Computed values

Al1 Ga3 In4 N8 (No. 81), under biaxial strain of +2% in the (001) plane / GFN1-xTB (tight binding) / V/N 15 Å³/atom
Al1 As1 P1 Y1 (No. 160) / DFT-PBEsol / formation energy -0.7 eV atom⁻¹